* VOS [Cmmm]: PBE formation energy -1.63 eV per atom
* W3Ni [Fm-3m]: SevenNet-0 (machine-learned potential) formation energy 0.06 eV per atom
* ordered W0.5Mo0.5Al5 [P312]: PBE (remark: doubtful: it includes the strain energy of another functional's geometry) formation energy -0.20 eV per atom
* AlSc2BiO6 [R3]: LDA (remark: doubtful: it includes the strain energy of another functional's geometry) formation energy -3.15 eV per atom
* SbP2 [P21/m]: PBE+D3(BJ) formation energy 0.14 eV per atom
* FeMgK2F6 [C2/m]: PBE formation energy -2.73 eV per atom
* Ni2PdPtSi4 [Pm]: PBE formation energy -0.55 eV per atom
* Cr5Te8 [P-3m1]: LAK (remark: doubtful: it includes the strain energy of another functional's geometry) formation energy -0.31 eV per atom
* Al2GaLuS6 [R3]: PET-MAD-S 1.6 (machine-learned potential) formation energy -1.31 eV per atom
* CoSrNO2 [P4/mmm]: PBEsol formation energy -1.12 eV per atom
* ordered In1.5Al0.5O3 [R3]: SevenNet-0 (machine-learned potential) formation energy -1.91 eV per atom
* ReSeTe [Pm]: PBE+D3(BJ) formation energy -0.10 eV per atom
* MoHfCdO6 [P312]: LAK formation energy -2.57 eV per atom
* ZrRuC [P-62m]: PBEsol (remark: doubtful: it includes the strain energy of another functional's geometry) formation energy -0.35 eV per atom
* ordered Sn0.25Ge0.75O2 [Pmmm]: PBEsol (remark: doubtful: it includes the strain energy of another functional's geometry) formation energy -1.70 eV per atom
* zirconium dodecaboride [Fm-3m]: rSCAN formation energy -0.24 eV per atom
* ordered In0.5Ga0.5As [P3m1]: PBE formation energy -0.26 eV per atom
* ReVSr2O6 [Fm-3m]: AM05 formation energy -2.40 eV per atom
* Ta2LuScO8 [P2]: MACE-MPA-0 (machine-learned potential) formation energy -3.42 eV per atom
* ZnTi3 [Pm-3m]: PBE formation energy -0.14 eV per atom
* RuTiO3 [R-3]: revTPSS (remark: doubtful: it includes the strain energy of another functional's geometry) formation energy -1.86 eV per atom
* Ag2SiTeO6 [R3]: PBE+D3 (remark: doubtful: it includes the strain energy of another functional's geometry) formation energy -1.03 eV per atom
* WS [P-6m2]: PBEsol formation energy -0.01 eV per atom
* HfVN2 [P-6]: TPSS (remark: doubtful: it includes the strain energy of another functional's geometry) formation energy -1.24 eV per atom